Within DFT-r2SCAN, Al₄BeSc₅ (space group P4/mmm, tetragonal) is found to have a ⟨V_Bader⟩(Sc) of 12.6 Å3, a ⟨V_Bader⟩(Be) of 18.9 Å3 and a ⟨V_Bader⟩(Al) of 26.0 Å3.